compound; system; theory; remark; change in specific resistance relative to the clean grain boundary [fΩ m²]; AR [fΩ m²]; mean electron reflectivity [%]; ballistic Landauer conductance per unit area [×10¹⁵ S/m²]
P at the Σ3 (111)[1-10] symmetric tilt grain boundary (coherent twin) in fcc Cu; substituting for Cu, 1.51 solute atoms per nm²; r2SCAN + Landauer transport; "this method missed its lab check on pure metals' clean boundaries; the solute hardly binds there; the solute's site lies off the boundary plane; may not be converged"; 0.132; 0.157; 14.9; 0.9490
S substituting for Si at the (112)[1-10] symmetric tilt grain boundary in C11b MoSi2; 1.22 solute atoms per nm²; LAK + Landauer transport; "the same calculation in r2SCAN missed its lab check on pure metals' clean boundaries; the functionals differ widely on the added resistance; may not be converged; sensitive to the cell, as the crystal has few channels"; 1.5; 17.9; 67.6; 0.03773